Simulation summary

CoPt4 [I4/m] was studied in DFT-HSE06, where its density of states within about 0.4 eV of the Fermi energy equals 0.456 states/eV per atom, its spin polarization near the Fermi level equals -31.52 % and its maximum site-projected spin moment equals 2.508 μ_B.

tetragonal AlGaSe5 [I-4] was studied in MACE-MPA-0 (machine-learned potential), where its volume equals 26 Å^3/atom.

rhombohedral La2Te3 (lanthanum sesquitelluride) [R-3c] was studied in DFT-HSE06, where its electron band mass equals 0.78 m_0.

tetragonal ZnLi3 [I4/mmm] was studied in DFT-PBEsol, where its electron-phonon resistivity at 300 K equals 13 uOhm cm.

Within DFT-HSE06, cubic V4Co4SiGe3 [P-43m] (at 8 GPa) is found to have a volume of 13 Å^3/atom.

Ba4Mg2Sb3As [Cm] was studied in DFT-r2SCAN (remark: doubtful), where its relative permittivity ε_r (electronic contribution, averaged over directions) equals 8.541 and its n_avg (long-wavelength limit, mean over directions) equals 2.923.

KTlI2 [R3m] (+1.5% uniaxial strain along [11-20]) was studied in DFT-PBEsol, where its energy relative to the unstrained structure equals 0.283 meV/atom and its tension-positive uniaxial stress equals 0.142 GPa.

Within DFT-PBEsol, tetragonal CaBe2N2 [I4/mcm] is found to have a bulk modulus B of 118 GPa.

Within B1WC, trigonal In2AlP2As [P3m1] is found to have a theoretical minimum direct band gap of 1.800 eV.

cubic CaLaAuCu [F-43m] was studied in DFT-PBEsol, where its E_f equals -0.4 eV atom⁻¹.

Within r2SCAN+rVV10, tetragonal Mn3ReGa4Si4 [I4mm] (remark: doubtful: it includes the strain energy of another functional's geometry) is found to have a ReGaSi–MnGaSi mixing energy (P4/nmm endmembers as reference) of 21.03 meV/atom.

Within WC, Rb4Br3I [Cmmm] (remark: doubtful: it includes the strain energy of another functional's geometry) is found to have an E_f of -1.8 eV atom⁻¹.